First-principles data

| Formula | Space group | System | Functional | Result |
|---|---|---|---|---|
| AlCuEr₂ | P4/mmm | - | DFT (r2SCAN) | density 8.32 g/cm³; energy above competing phases 31 meV/atom; states at Fermi level 0.61 per eV per atom |
| Ga2Al4O8(O2) | Pnnm | Zn on Ga's site | the study of a defect (r²SCAN, against HSE06's band edges, with one trapped carrier's self-interaction removed) | defect's formation energy in mid-gap, under the growth that favours it 0.53 eV |
| Be₄CrMo | P3̄m1 | - | DFT (r2SCAN) | formation energy -0.3 eV/atom |
| Cs₂Mg₃P₄Sn | Ibam | - | DFT (r2SCAN) | density 3.40 g/cm³; energy above competing phases -25 meV/atom; cohesive energy 3.04 eV/atom |
| MgCd2Te3 | Cc | - | DD-RSH-CAM with spin-orbit coupling | calculated band gap 2.3 eV |
| O₁₉Os₄Sr₇ | C2/m | - | r²SCAN, with faces that a learned potential relaxed and DFT didn't | formation energy of a 5 nm particle, from slabs that a learned potential relaxed and DFT didn't -2.123 eV per atom |
| Mo₂O₈Zr (001) surface | C2/m | - | band alignment in G0W0 (on r²SCAN's bands) | ionisation energy by G0W0 9.97 eV; electron affinity by G0W0 at the most stable face 5.19 eV |
| Si₄V₃Zr₂ (101) surface | P2₁/c | - | DFT (r2SCAN) | work function 3.8 eV |